Computed values

YSi [Cmcm] (0.2 at.% excess Si) was studied in RPBE + dilute-defect thermodynamics (remark: the same calculation in r2SCAN missed its lab check on diffusion in compounds), where its c-axis effective activation energy for diffusion mediated by Si vacancies at 300 °C, E_f + E_m equals 4.00 eV, its c-axis effective activation energy for diffusion mediated by Y vacancies at 300 °C, E_f + E_m equals 2.71 eV, its effective activation energy for diffusion along c via the Y antisite-vacancy pair at 300 °C (formation + migration) equals 10.95 eV and its c-axis effective activation energy for diffusion mediated by Y interstitials at 300 °C, E_f + E_m equals 8.78 eV.

An O atom (bonded to 1 In and 2 Ga; 2.31 Å from the defect) at an O vacancy (charge +2; the missing O was bonded to 1 In, 1 Ga and 1 Zn; nearest metals Zn at 2.0 Å, Ga at 2.3 Å, In at 2.5 Å, Ga at 3.1 Å and Ga at 3.3 Å) in amorphous form of InGaZnO₄ was studied in DFT-r2SCAN (remark: not checked against measurements; a learned potential made the glass; without the cell's charged background, about 0.2 eV higher per unit of positive charge; with the core hole its sign may differ), where its initial-state chemical shift of the O 1s binding energy from its mean in the defect-free film equals 0.56 eV and its initial-state O 1s core-level binding energy shift relative to the same atom in the defect-free structure equals 0.81 eV.